Calculated properties

With r2SCAN+rVV10, we obtain for a surface In atom (bonded to 3 P, and to O of the adsorbate; 0.4 Å below the adsorbate-free surface's top heavy atom) beside reacted H2O2 (split into O (on P) and H2O (on In)) on InP(110) (clean surface) (coverage 0.68 per nm²) (remark: other products may be lower) a distance from In to its nearest bonded P neighbour of 2.53 Å, a maximum In–P bond length of 2.55 Å and an In(surface)-O(adsorbate) bond distance of 2.25 Å.